At the r2SCAN meta-GGA level, cleavage along a (10$\bar{1}$0) plane doped with Si at N sites in aluminium nitride [No. 186] (wurtzite, 1.62 Si atoms/nm² (1 per 4 primitive surface cells), charge-neutral supercell, cleaved across an interlayer spacing of 1.79 Å, both faces terminated by Al and N) (remark: not checked against measurements; may depend on the slab's thickness) shows a change in relaxed cleavage energy per silicon atom (energy of segregation from the crystal to the cleaved surface, negative means embrittlement) of -5.11 eV, a relative change in relaxed work of separation with respect to the pure crystal of -27.4 % and a relaxed work of separation W$_{sep}$ (both surfaces combined) of 3.52 J/m2. At the RPBE on rescaled r2SCAN geometries level, cleavage along a (111) plane doped with Si at Ir sites in iridium [No. 225] (Γ_Si = 3.91 nm⁻² (1 per 4 primitive 2D cells), cell charge q = 0, cleaved between atomic planes spaced by 2.22 Å) (remark: the same calculation in r2SCAN missed its lab check) shows a change in relaxed cleavage energy per silicon atom (energy of segregation from the crystal to the cleaved surface, negative means embrittlement) of -0.59 eV and a relative change in relaxed work of separation with respect to the pure crystal of -8.6 %.